[r2SCAN meta-GGA] La2CuAu3Zn4 (P-4m2): ΔE_f = -0.52 eV atom⁻¹
[r2SCAN meta-GGA] Sc2Zn3Sn (Fmmm): Sc 3d PDOS per atom integrated over occupied states = 2.2, occupied Sc 3d band centre relative to E_F = -1.71 eV, Zn 3d PDOS per atom integrated over occupied states = 9.9, occupied Zn 3d band centre relative to E_F = -7.56 eV, Sn 5s PDOS per atom integrated over occupied states = 1.5, occupied Sn 5s band centre relative to E_F = -8.17 eV